Simulation summary

HSE06 predicts that the random-alloy phase of Ag0.25Cu0.75GaTe2 (I-42d) has a theoretical electronic band gap of 1.3 eV.

r2SCAN predicts that Ba3Si6O9N4 (P3) has a theoretical electronic band gap of 5.1 eV.